Computed values

NiPtFe3 (space group P4mm, No. 99) (ε_[001] = +2.4%, uniaxial) was studied in PBEsol, where its mean transverse strain equals -0.872 %. Within PBEsol, T′-lanthanum cuprate (ε_[110] = +2.4%, uniaxial) (remark: doubtful) is found to have a mean transverse strain of -0.575 %.